- LuTeH (P-6m2), (11-20) surface, 7.7 Å film: HSE06 hybrid DFT electron affinity 3.2 eV